First-principles data

[DFT (r2SCAN)] SrNi2In2 (C2/m), (001)-oriented surface, 9.6 Å thick film: surface energy = 1.1 J/m2
[DFT (r2SCAN)] CuAu-type NbIr, (101)-oriented surface, 11.4 Å thick film (remark: doubtful: the cells may differ in a second way, such as a distortion that only some of them made, so their differences needn't come from the stated change): surface energy = 2.3 J/m2